Computed values

Task: estimate the HSE06 on r2SCAN geometries result for a Ga atom (bonded to 4 O; to 5 O without the defect; 2.50 Å from the defect) at an O vacancy (charge +2; the missing O was bonded to 2 Ga and 1 Zn; nearest metals Zn at 2.0 Å, Ga at 2.2 Å, Ga at 2.3 Å, Ga at 2.5 Å and Ga at 3.3 Å) in amorphous InGaZnO_x (In/Ga/Zn molar ratio 2/1/1) (remark: such values missed their lab check; a learned potential made the glass).
Answer: C_Q(⁷¹Ga) 24.9 MHz